First-principles data

ordered Hf<sub>0.5</sub>Zr<sub>0.5</sub>S<sub>2</sub> (P2/m, No. 10) by TASK -> theoretical energy band gap 1.68 eV
Sr2PtNi3 (R-3m) by HSE06 hybrid DFT -> theoretical energy band gap 0.00 eV
ordered Hf<sub>0.75</sub>Zr<sub>0.25</sub>C (P4/mmm, No. 123) by HSE06 hybrid DFT -> theoretical energy band gap 0.00 eV
SiC (Cmmm, No. 65), at 8 GPa by HSE06+D3(BJ) -> theoretical energy band gap 0.00 eV; vs experiment: SiC (phase not stated) at ambient pressure: band gap = 3.26 eV
ordered Ga<sub>0.5</sub>Al<sub>1.5</sub>NSb (P-4m2, No. 115) by HSE06 hybrid DFT -> theoretical energy band gap 0.00 eV
PdNi2InSb (P3m1), at 2.5 GPa by r2SCAN+rVV10 -> theoretical energy band gap 0.00 eV
ZnNiP (P4/nmm, No. 129) by OFR2 -> theoretical energy band gap 0.00 eV
LaHBrI (R3m, No. 160) by HSE06+D3 -> theoretical energy band gap 4.41 eV
Lu5ScTaO12 (P1) by r2SCAN meta-GGA -> theoretical energy band gap 0.00 eV
rutile MoO2 (P42/mnm) by optB88-vdW -> theoretical energy band gap 0.00 eV
rhombohedral Ba<sub>2</sub>BiSbO<sub>6</sub>, +2% biaxial strain in the (0001) plane by HSE06 hybrid DFT -> theoretical energy band gap 2.85 eV
Co<sub>2</sub>NiIn<sub>2</sub> (R3m, No. 160), on the lattice of Co2NiAl2 by DFT (PBEsol) -> theoretical energy band gap 0.00 eV